{"compound": "GaTaRh2", "space_group": "Fm-3m", "system": "(110) slab", "method": "r2SCAN", "work function [eV]": 4.64}
{"compound": "Ti5O2", "space_group": "C2/c", "system": "(112) slab", "method": "r2SCAN", "work function [eV]": 3.87}
{"compound": "V-phase AlSc2Si2", "system": "(201) slab", "method": "r2SCAN", "work function [eV]": 4.04}
{"compound": "Hf4AlC3", "space_group": "P63/mmc", "system": "(10-12) surface", "method": "r2SCAN", "work function [eV]": 3.57}
{"compound": "NbPdTe2", "space_group": "P21/c", "system": "(100) surface", "method": "r2SCAN+rVV10", "work function [eV]": 4.63}
{"compound": "6R-CaSi2", "system": "(01-12) slab", "method": "r2SCAN", "work function [eV]": 3.65}
{"compound": "LiTi2Ir3", "space_group": "P-3m1", "system": "(12-32) surface", "method": "r2SCAN", "work function [eV]": 3.95}
{"compound": "AlZn4", "space_group": "R-3m", "system": "(01-15) slab", "method": "r2SCAN", "work function [eV]": 4.16}
{"compound": "Sn3Au8", "space_group": "R-3c", "system": "(01-12) slab", "method": "r2SCAN", "work function [eV]": 4.71}
{"compound": "ZnCaGe", "space_group": "P6_3/mmc", "system": "(10-12) slab", "method": "r2SCAN", "work function [eV]": 3.12}
{"compound": "Sn3Zn2Ca3", "space_group": "Cmcm", "system": "(010) slab", "method": "r2SCAN", "work function [eV]": 3.24}
{"compound": "Pt7Ti", "space_group": "I4/mmm", "system": "(114) slab", "method": "r2SCAN", "work function [eV]": 5.42}
{"compound": "Ca3NiPd", "space_group": "P21/m", "system": "(001) surface, no spin", "method": "r2SCAN", "work function [eV]": 2.84}
{"compound": "Rh3Te4", "space_group": "C2/m", "system": "(20-1) slab", "method": "r2SCAN+rVV10", "work function [eV]": 4.75}
{"compound": "Pd3Se4", "space_group": "Fd-3m", "system": "(111) slab", "method": "r2SCAN", "work function [eV]": 4.99}
{"compound": "Nb3As", "space_group": "P4_2/n", "system": "(110) slab", "method": "r2SCAN", "work function [eV]": 3.42}
{"compound": "Ti7Ga2O6", "space_group": "C2/m", "system": "(111) slab", "method": "r2SCAN", "work function [eV]": 3.66}
{"compound": "GaMg6Ge2", "space_group": "Immm", "system": "(015) slab", "method": "r2SCAN", "work function [eV]": 3.77}
{"compound": "WThSi2", "space_group": "Pnma", "system": "(112) slab", "method": "r2SCAN+rVV10", "work function [eV]": 4.13}
{"compound": "CuZrSiAs", "space_group": "P4/nmm", "system": "(103) slab", "method": "r2SCAN", "work function [eV]": 4.25}
{"compound": "MoTa2", "space_group": "I4/mmm", "system": "(105) slab", "method": "r2SCAN", "work function [eV]": 4.33}
{"compound": "Sc5N4", "space_group": "R-3m", "system": "(10-17) surface", "method": "r2SCAN", "work function [eV]": 2.83}
{"compound": "Hf3Sn", "space_group": "P42/n", "system": "(100) surface", "method": "r2SCAN+rVV10", "work function [eV]": 3.84}
{"compound": "Ti4ON4", "space_group": "I4/m", "system": "(110) surface", "method": "r2SCAN+rVV10", "work function [eV]": 3.65}
{"compound": "AgLa2N", "space_group": "Cmcm", "system": "(001) slab", "method": "r2SCAN", "work function [eV]": 2.72}
{"compound": "Fe2Mn3Ge3", "space_group": "P6_3/mcm", "system": "(10-12) slab", "method": "r2SCAN", "work function [eV]": 4.45}
{"compound": "IrLiO3", "space_group": "Pmma", "system": "(001) slab", "method": "r2SCAN", "work function [eV]": 4.28}
{"compound": "CuBaSb2", "space_group": "Cmcm", "system": "(001) slab", "method": "r2SCAN+rVV10", "work function [eV]": 3.78}
{"compound": "InZr", "space_group": "P4/mmm", "system": "(211) slab", "method": "r2SCAN", "work function [eV]": 3.84}
{"compound": "TcRu3", "space_group": "P63/mmc", "system": "(10-12) surface", "method": "r2SCAN", "work function [eV]": 4.41}
{"compound": "HfScN2", "space_group": "C2/m", "system": "(101) slab", "method": "r2SCAN", "work function [eV]": 1.82}
{"compound": "WTa", "space_group": "Cmmm", "system": "(111) slab", "method": "r2SCAN", "work function [eV]": 4.81}